a free-standing (001) film of 6 cation layers cut from antipolar orthorhombic (Pbca) ZrO2, indexed on a 10.1 × 5.3 × 5.1 Å cell, bare, doped with 1 La for Zr and 1 interstitial H per 53 Å² cell, dopants in the middle layers / one-shot HSE06 on r²SCAN+rVV10 orbitals and geometries (remark: not checked against measurements; includes a rearrangement of a face) / solution energy (taking up hexagonal La2O3 and H2O and giving off monoclinic ZrO2) 0.399 eV per La